compound; system; functional; remark; result
C_N in the TiN(001)/a-HfO₂/TiN(001) stack; electrode termination layer at interface 1, number of Ti neighbours = 5, sheet density 8.6×10¹³/cm²; LAK; "one site in one model; not checked against measurements"; E^f(EF = EF,electrode) with atomic chemical potentials μ from graphite and molecular N₂ 2.12 eV
substitutional Ti at the Al site in an amorphous Al₂O₃ stack between TiN(001) electrodes with 5.2 extra O/nm²; site in the amorphous Al₂O₃ film with 4 O bonds, 9.4 Å from the electrode's outermost plane at interface 1, 8.6×10¹³ cm⁻²; HSE; "one site in one model; includes a wider rearrangement of the stack; a lone defect's would differ; a hybrid's energy for a metal is a doubtful reference; not checked against measurements"; formation energy at the electrode's Fermi level (against hcp Ti and fcc Al) 0.17 eV
V_O in an Mo(110)/m-HfO₂(010)/Mo(110) stack; monoclinic HfO₂ region, 6.6 Å away from the last atomic plane of the electrode at interface 2, bonded to 4×Hf, 9.4×10¹³ cm⁻²; r²SCAN; "one site in one model; only metastable here; not checked against measurements"; "E^f at EF of the metal electrode, vs. O₂ molecules 6.72 eV; scavenging energy for moving this site's O to an interstitial site inside the electrode (negative = favourable) 5.95 eV; reaction energy for moving this site's oxygen atom to the nearer interface (negative = exothermic) 1.80 eV"